Simulation summary

| Formula | Space group | System | Theory | Remark | Result |
|---|---|---|---|---|---|
| Fe2CoPt3Ni2 | Pmmm | neutral Co_Pt defect (next to 4 Fe, 4 Ni and 4 Pt), 32-atom supercell, elemental reference states | r²SCAN | - | defect formation energy 0.52 eV |
| BaMgCu2 | P63/mmc | - | HSE06 | doubtful: it includes the strain energy of another functional's geometry | energy of formation -0.07 eV/atom |
| NaBaGaF6 | P312 | Pb_Na defect, substituted fraction x = 1/6 | PBEsol | - | net spin moment of the cell 1 μB; largest spin moment on one atom 0.185 μB |
| PtNiAl2 | I-4m2 | neutral Al-on-Pt antisite, 36-atom cell, from the pure elements | PET-OMat-S (machine-learned potential) | - | defect formation energy 1.62 eV |
| La2Ni3P4 | P-4m2 | neutral v_La defect, 36-site supercell | r2SCAN+rVV10 | - | density of states within about 0.4 eV of the Fermi level 0.468 states/eV per atom |
| Na4LiI5 | Immm | (100) surface, 6.7 Å film | HSE12 | - | ionization energy 6.29 eV |
| (10-10) BaZn surface | P63/mmc | slab thickness = 12.0 Å | r²SCAN | - | surface energy 0.59 J/m2 |
| RbIn5S8 | C2/m | As_S defect (site 4 of 4), substituted fraction x = 1/16 | DD-r2SCANH | doubtful | calculated widest gap near the Fermi level 1.336 eV |
| CuBi4Te7 | P-3m1 | Ti_Bi defect (site 2 of 2), substituted fraction x = 1/12 | rVV10 | - | density of states within about 0.4 eV of the Fermi level 0.539 states/eV per atom |
| LaNiCuSi2 | P4/nmm | (100) surface, 8.2 Å film | optPBE-vdW | - | density of states within about 0.2 eV of the Fermi level 0.642 states/eV per atom |
| BaCaGa | P4/nmm | - | PBEsol | - | lattice constant a 5.102 Å; lattice constant c 8.036 Å; density 3.923 g/cm³; mean distance to the nearest neighbour 3.171 Å; shortest distance between two atoms 3.115 Å |
| SnPt3S4Se4 | Cm | - | PET-OMat-S+D3(BJ) (machine-learned potential) | - | energy of formation -0.42 eV/atom |
| (110) VNbO4 surface | C2/m | slab thickness = 3.7 Å | HSE06 | - | calculated band gap 2.73 eV |
| Ba2Sr2Pd | P4/mmm | neutral N_i defect, 30-atom supercell, elemental reference states | PBEsol | - | defect formation energy -1.27 eV |
| hexagonal lanthana | - | neutral Li_i defect, 30-site supercell | r²SCAN | - | net spin moment of the cell 1 μB; largest spin moment on one atom 0.064 μB |
| MgIn2GeN4 | I-42m | Sb_Mg defect, substituted fraction x = 1/4 | r²SCAN | - | substitution energy 5.31 eV |